Au8Ag2InSn [C2/m] was studied in WC (remark: doubtful: it includes the strain energy of another functional's geometry), where its formation energy per atom equals -0.09 eV atom⁻¹.

Y8As3Te4S [R-3m] was studied in r2SCAN meta-GGA, where its formation energy per atom equals -1.82 eV atom⁻¹.

Fr2 Mg1 S1 Se1 [Ima2] was studied in r2SCAN meta-GGA, where its formation energy per atom equals -1.44 eV atom⁻¹.

Within MACE-MPA-0 (machine-learned potential), Au6 Co2 Pd1 [C2/m] is found to have a formation energy per atom of 0.15 eV atom⁻¹.

Zn4Hg4TeSSe6 [Pm] was studied in TM (remark: doubtful: it includes the strain energy of another functional's geometry), where its formation energy per atom equals -0.31 eV atom⁻¹.

Cl1 Cu1 I2 [P21/m] was studied in DFT (PBEsol), where its formation energy per atom equals -0.39 eV atom⁻¹.

A two-dimensional crystal of Se2 Ti1 [R-3m] (number of layers: 1) was studied in DFT-LDA (remark: doubtful: it includes the strain energy of another functional's geometry), where its formation energy per atom equals -1.07 eV atom⁻¹.

Within DFT-LDA, Cd1 S2 Te3 Zn4 [R3m] (remark: doubtful: it includes the strain energy of another functional's geometry) is found to have a formation energy per atom of -0.49 eV atom⁻¹.

Within DFT (PBEsol), IrRh2Ni5 [I4/mmm] is found to have a formation energy per atom of 0.04 eV atom⁻¹.

Within MS-B86bl, Ir1 La3 Ni2 Zn3 [P-6] is found to have a formation energy per atom of -0.43 eV atom⁻¹.

Br6 Ca1 In1 Pb1 Tl1 [R3] was studied in DFT (PBEsol), where its formation energy per atom equals -1.27 eV atom⁻¹.

Al1 Ga1 In3 P6 Sc1 [C2] was studied in HSE06 hybrid DFT, where its formation energy per atom equals -0.53 eV atom⁻¹.

Al2 Mg2 S3 Te2 [P-3m1] was studied in r2SCAN+D3(BJ), where its formation energy per atom equals -1.21 eV atom⁻¹.

Cs1 I1 O6 Ti1 [P312] was studied in r2SCAN+D3(BJ), where its formation energy per atom equals -1.72 eV atom⁻¹.

Within optB88-vdW, Hf3ZrTi2Ni2 [I4mm] (remark: doubtful: it includes the strain energy of another functional's geometry) is found to have a formation energy per atom of -0.20 eV atom⁻¹.

Cd1 I1 Sb1 Se2 [C2/m] was studied in DFT (PBEsol), where its formation energy per atom equals -0.46 eV atom⁻¹.